DFT results

[RPBE on r2SCAN+rVV10 geometries] MFM capacitor at 0 V (ferroelectric: Pca21 Hf₀.₅Zr₀.₅O₂ (111), both electrodes: Ir (111)), 6 cation planes thick, ordered alloy, fcc Ir strained to fit the film, abrupt single-domain model, polarization counted from cubic fluorite, with 1/2 O removed for each outermost cation at its top interface, polarized toward the top interface (remark: not checked against measurements): out-of-plane E-field in the film (negative if depolarizing) = -0.5 MV/cm
[rev-vdW-DF2] the reaction RuH2(PF3)4* → RuH2(PF3)3* + PF3* on Al/Ru-terminated RuAl(110) (remark: this method puts whole depositions too far uphill; a pose with a barely broken bond is lower): energy of reaction with all species adsorbed separately = -2.78 eV
[DD-PBE0 on HSE06 geometries] beta-Si₃N₄, carbon on the silicon site neighboring germanium on the silicon site, charge +1, spin 1/2, about C1 symmetry: spin population summed over all C atoms = 0.00 electrons, spin population summed over all Ge atoms = 0.00 electrons, spin population summed over all N atoms = 0.98 electrons, spin population summed over all Si atoms = 0.02 electrons
[rev-vdW-DF2] HCOOH on the Ru(101̄5) surface at a trimethylenemethane precoverage of 2.2 nm⁻², 1.35 nm² cell, tmm: trimethylenemethane (remark: this method missed its lab check on clean surfaces; the layer rearranges into a lower form than its reference; an adsorbed state may be short-lived; the search may have missed a lower arrangement of the layer): adsorption energy, with more negative values meaning stronger binding = -1.28 eV, shift in adsorption energy vs. the clean surface (positive if weaker) = 0.03 eV
[r2SCAN-D4//ωB97X-D3(BJ)] gas-phase dissociative ionization e⁻ + Ge(OH)(iPr-amd) → Ge(OH) + iPr-amd⁺ (rearranged) + 2 e⁻, iPr-amd: N,N'-diisopropylacetamidinato (remark: not checked against measurements): thermodynamic energy threshold E_thr at 0 K = 9.29 eV
[DFT (r2SCAN)] amorphous Ga2O3, Ga atom (bonded to 5 O at 1.89 to 1.96 Å), defect-free, quenched sample 8 (remark: such values missed their lab check; a learned potential made the glass): C_Q (e²qQ/h) of ⁷¹Ga = -17.5 MHz, η (EFG) = 0.12
[RPBE//r2SCAN+rVV10] α-cristobalite SiO2(101) with 4.9 single silanols per nm², reaction O-AlMe2* + O3 → O-AlMe(OOOMe)* (oxidant's insertion; following O-H* + AlMe3 → O-AlMe2* + CH4; the grafted Al is bonded to one O and one OH of the surface), 1.63 nm² cell (remark: not checked against measurements; a barrierless path may exist; a lower path may exist; one determinant describes ozone poorly; the surface has already gained unpaired spins): transition-state energy relative to the adsorbed state = 0.10 eV, overall barrier height, largest energy difference between any state and a later, higher one = 0.10 eV
[hybrid DFT (HSE06)] oxygen interstitial in a-InGaZnO₄, at a site where it rests at charge 0 as a peroxide ion, with O bonded to Ga at 1.87 Å, Zn at 2.24 Å, and O bonded to Zn at 2.02 Å, Zn at 2.17 Å, In at 2.31 Å (remark: a learned potential made the glass; not checked against measurements, and a related check on crystals missed; the RPA puts such levels lower in energy; one site in one model; includes a lasting rearrangement of the glass): trap depth Ec − Et (0/-2) = 1.00 eV